Calculated properties

compound, space group, system, functional, result
hexagonal WTaS₄, P-6m2, "vanadium incorporated on the Ta sublattice, 1-in-4 replacement", DFT (PBEsol), DOS within ~0.4 eV of E_F 0.345 states/eV per atom; net spin magnetic moment per cell 0.000 μB; largest atomic spin magnetic moment 0.000 μB
trigonal InSc₂N₃(10-10) slab, P-3m1, thickness t = 8.4 Å, HSE06+D3(BJ)-ATM, conduction band minimum below the vacuum level 3.23 eV